DFT results

## Y3Pd2Au (space group P21/m)
DFT-r2SCAN results
formation enthalpy: -0.94 eV/atom

## C2Nb3P2Ti (space group P3m1, no. 156)
DFT-r2SCAN results
formation enthalpy: -0.97 eV/atom

## KRhZnH6 (space group P312)
DFT-r2SCAN results
formation enthalpy: -0.24 eV/atom

## ScCo2Zn intermetallic (space group Cmcm, no. 63)
DFT-r2SCAN results
formation enthalpy: -0.13 eV/atom

## Ba2Zn17 (space group R-3m)
DFT-r2SCAN results
formation enthalpy: -0.16 eV/atom

## F6IS6Sb (space group P2/c, no. 13)
r²SCAN+rVV10 results
formation enthalpy: -1.25 eV/atom

## Y2GeSe (space group I41/amd)
r²SCAN+rVV10 results
formation enthalpy: -1.66 eV/atom

## molybdenum iron boride MoFeB (space group Pnma, no. 62)
DFT-r2SCAN results
formation enthalpy: -0.33 eV/atom